DFT results

* zircon-type ZrSiO₄(100) covered by RuAl(110): r2SCAN+rVV10 interfacial spacing d 1.79 Å
* CdP₂(100) grown on trigonal La₂O₃(01-11): r2SCAN+rVV10 with HSE06 band edges valence band offset Ev(CdP₂) − Ev(La₂O₃) 2.16 eV, conduction band offset Ec(CdP₂) − Ec(La₂O₃) -1.00 eV
* Yb₃Si₅(10-10) on a BeO(10-10) substrate: r2SCAN+rVV10 (remark: this method failed a lab check: work of separation) interface separation energy 1.17 J/m2
* MoP(0001)/SnWO₄(010): r2SCAN+rVV10 with HSE06 band edges (remark: this method failed a lab check: a barrier's change between two metals on one substrate) n-type SBH 0.11 eV, p-type SBH 1.67 eV